When Mn4Ca3Sr3O14 (Cm) is calculated with r2SCAN, the density is 4.96 g/cm3, the formation energy ΔEcp relative to the most competing phases is 31 meV/atom and the cohesive energy of the solid is 5.38 eV per atom. When PdCl2 (P42/m) is calculated with r²SCAN+rVV10, the density is 4.14 g/cm3, the formation energy ΔEcp relative to the most competing phases is 18 meV/atom and the cohesive energy of the solid is 3.05 eV per atom. As measured, PdCl2 (phase not stated) has a density of 4 g/cm³ (291 K) and a cohesive energy of 2.83 eV per atom (heats of formation). We ran r2SCAN on CuTbGe (P63mc) and found that its density is 8.56 g/cm3, its formation energy ΔEcp relative to the most competing phases is -60 meV/atom and its Fermi-level density of states is 0.21 per eV per atom. We ran r2SCAN on SnPbCs2 (C2/c) and found that its density is 4.88 g/cm3 and its formation energy ΔEcp relative to the most competing phases is 11 meV/atom. When VO (Cmcm) is calculated with r²SCAN+U+rVV10, the density is 5.61 g/cm3. Experimentally, VO (Fm-3m) has a density of 5.76 g/cm³ (288 to 298 K). When ScNaGe2O6 (C2/c) is calculated with r2SCAN, the density is 4.13 g/cm3, the formation energy ΔEcp relative to the most competing phases is -36 meV/atom and the cohesive energy of the solid is 5.42 eV per atom. When Cr3Mn5As8 (C2/m) is calculated with r2SCAN, the density is 6.18 g/cm3, the formation energy ΔEcp relative to the most competing phases is 3 meV/atom, the cohesive energy of the solid is 3.53 eV per atom and the Fermi-level density of states is 0.40 per eV per atom. We ran r2SCAN on Al3NbZr2Hf (P-6m2) and found that its density is 6.78 g/cm3, its cohesive energy of the solid is 5.41 eV per atom and its Fermi-level density of states is 0.63 per eV per atom. We ran r2SCAN on BaBeP2O7 (C2) and found that its density is 3.81 g/cm3, its formation energy ΔEcp relative to the most competing phases is 25 meV/atom and its cohesive energy of the solid is 5.78 eV per atom. When MoFeCl4 (P-42c) is calculated with r²SCAN+U+rVV10, the density is 3.17 g/cm3 and the formation energy ΔEcp relative to the most competing phases is 151 meV/atom. When VGeAs (P21/m) (no spin) is calculated with r2SCAN, the density is 6.97 g/cm3, the cohesive energy of the solid is 4.02 eV per atom and the Fermi-level density of states is 0.396 per eV per atom. We ran PBE on Th2O9As2 (C2/m) and found that its density is 5.33 g/cm3, its formation energy ΔEcp relative to the most competing phases is -109 meV/atom and its cohesive energy of the solid is 6.05 eV per atom.